## NH3-promoted aqueous Ge-Ge hydrolysis in germanium modeled as the Ge(GeH3)(OH)2-GeH3 cluster, associative attack at 1 molar etchant, with 3 more water molecules included explicitly
PBE0-D3(BJ)/SMD//B3LYP-D4 results
remark: this method missed its lab check
Gibbs energy change ΔG for forming the prereaction complex from the separated reactants at 25 °C: 12.7 kJ mol⁻¹
G_rel of the 1st intermediate (adduct, T = 25 °C, referenced to separated reactants): 52.3 kJ mol⁻¹
G(TS2) − G(separated reactants) for the Ge–Ge bond-breaking step at 25 °C: 90.2 kJ mol⁻¹
second-intermediate free energy referenced to the free reactants (bond broken, entering group bonded to the centre, 25 °C): 78.3 kJ mol⁻¹
Gibbs free energy change at 25 °C from the isolated reactants to the third transition state (transfer of hydrogen): 96.8 kJ mol⁻¹
ΔG of the product complex vs. separated reactants (25 °C): 16.8 kJ mol⁻¹

## gas-phase EI fragmentation pathway SbCl2I + e⁻ → SbCl2 + I⁺ + 2e⁻
CCSD(T)//ωB97X-D3(BJ) results
remark: not checked against measurements
reaction threshold energy from thermochemistry at 0 K: 12.35 eV

## AsGa [F-43m], copper interstitial at the As-core 30-degree Shockley partial, Burgers vector 1/6⟨112⟩, line along ⟨110⟩, glide plane (111), core structure: glide set, with its core atoms paired along the line, one defect per 16.0 Å of line
HSE06 on r2SCAN geometries results
remark: the same calculation in r2SCAN missed its lab check in Si; includes the potential of a charged line, which depends on the cell
segregation energy from the bulk (charge state +1) to the dislocation core (charge state -1), Fermi level at mid-gap, sign chosen so that positive means attraction: 1.13 eV

## gaseous ZnFI, name: fluoroiodozinc
ωB97X-D3(BJ) results
r(Zn-F): 1.751 angstrom
r(Zn-I): 2.381 angstrom
F-Zn-I bond angle: 180 °